Ge2Ir3Te (P2_1/c, no. 14), spin polarization neglected
functional: r2SCAN+rVV10
volume: 17.0 Å³ per atom

C3Ti4 (Cmmm, no. 65), (010)-oriented surface
functional: r2SCAN
surface energy γ: 2.10 J m⁻²

Cl2FGaO3S (P-1, no. 2)
functional: r2SCAN+rVV10
net magnetic moment μ: 0.00 μB/atom

O13Ti7 (P-1, no. 2)
functional: r2SCAN+U, with HSE06's ε∞
highest zone-centre vibrational frequency including the LO shift: 846 cm^-1
largest principal refractive index: 2.85

As4Ga4GeSi (Imm2, no. 44)
functional: r2SCAN+rVV10
volume: 22.2 Å³ per atom

VSi(PO4)2 (Pccn)
functional: r2SCAN+U
density: 2.73 g/cm3
ΔE vs. competing phases: 110 meV per atom

AlN3Ra3 (P2_1/c, no. 14)
functional: revTPSS
density: 8.35 g/cm3

TlBaLaSc2Se2S4 (P-1), (001) surface
functional: r2SCAN
surface energy γ: 0.50 J m⁻²

BaBi7O (P-3m1, no. 164)
functional: r2SCAN
volume: 35.0 Å³ per atom

indium sesquiselenide (P6_3mc, no. 186)
functional: optB86b-vdW
calculated monolayer E_g,dir − E_g: 0.23 eV
single-layer E_vac − E_VBM (E_vac − E_F for a metal): 6.29 eV
vacuum potential step across an isolated monolayer: 0.00 eV
calculated band gap increase from bulk to freestanding monolayer: 0.31 eV
net sheet magnetisation of a free-standing layer: 0 μB per nm²

delafossite CuFeO2 (R-3m), (01-12) surface
functional: r2SCAN+rVV10
surface energy γ: 0.87 J m⁻²

Ca2Ga2O5 (Pnma)
functional: HSE06
net magnetic moment μ: 0.00 μB/atom

ordered Sn0.375Ge0.5Si0.125 (P-43m, no. 215)
functional: HSE06
calculated VBM–CBM gap: 0.43 eV

CuHfRbTe3 (Cmcm, no. 63)
functional: r2SCAN+rVV10
net magnetic moment μ: 0.00 μB/atom

O3RbTe (I4mm, no. 107), gap: G0W0
functional: derived from HSE06, and from the Bethe-Salpeter equation (on r2SCAN's bands, from G0W0's gap), with any spin-orbit correction
spin-orbit-corrected transition energy of the lowest dipole-allowed exciton: 2.58 eV

lanthanum tritelluride (Cmcm, no. 63)
functional: r2SCAN
shear modulus: 19 GPa
modulus of elasticity in tension: 48 GPa

AlLiSiTe4 (I-4, no. 82), (101)-oriented surface
functional: r2SCAN
remark: may be polar
surface energy γ: 0.38 J m⁻²

F12Sb2Sn (Pa-3, no. 205)
functional: HSE06+D3
calculated minimum direct energy gap: 5.81 eV
density: 4.40 g/cm3
ΔE vs. competing phases: 52 meV per atom

Zr3Co3CuSnBi2 (Imm2)
functional: r2SCAN+rVV10
density: 9.73 g/cm3
ΔE vs. competing phases: 89 meV per atom
atomisation energy per atom: 4.89 eV atom⁻¹

As4Sc5Se (Immm, no. 71)
functional: r2SCAN
volume: 20.5 Å³ per atom

LiYMg18Se20 (P3m1), (0001) surface
functional: r2SCAN+rVV10
surface energy γ: 0.32 J m⁻²

O4Pb2Ti (P4_2/mbc, no. 135)
functional: an independent-particle absorption spectrum (r2SCAN, shifted to HSE06's gap)
calculated blueshift of the optical absorption onset from the electronic band gap: 0.32 eV
Δn(589 nm): 0.042
refractive index n (λ = 589 nm): 2.51

LiScSn3O8 (P63mc)
functional: HSE06
volume: 12.3 Å³ per atom

CdGa2P4Sn (I-42m, no. 121)
functional: r2SCAN+rVV10
density: 4.56 g/cm3
ΔE vs. competing phases: 28 meV per atom
atomisation energy per atom: 3.44 eV atom⁻¹

ordered Mn5Ge1.5Si1.5 (P-62m, no. 189)
functional: r2SCAN
shear modulus: 76 GPa
modulus of elasticity in tension: 191 GPa

Hg2K (Imma, no. 74)
functional: r2SCAN
line resistivity at 8 nm linewidth and 300 K (square cross-section, r2SCAN): 66.4 uOhm cm

GeS2Sr3 (C2/m, no. 12), (312)-oriented surface
functional: r2SCAN+rVV10
surface energy γ: 0.78 J m⁻²

Al2MgP4Sn (I-4, no. 82)
functional: r2SCAN
net magnetic moment μ: 0.00 μB/atom

Cu16Li6Si7 (Fm-3m, no. 225)
functional: r2SCAN
net magnetic moment μ: 0.00 μB/atom

Hf7ZrO16 (P1), (01-1) surface
functional: r2SCAN
remark: may be polar
surface energy γ: 1.64 J m⁻²

Mg2RhIrIn2 (P42/nnm)
functional: LDA
net magnetic moment μ: 0.00 μB/atom

BeB2CN4 (P-6)
functional: HSE06
calculated VBM–CBM gap: 3.42 eV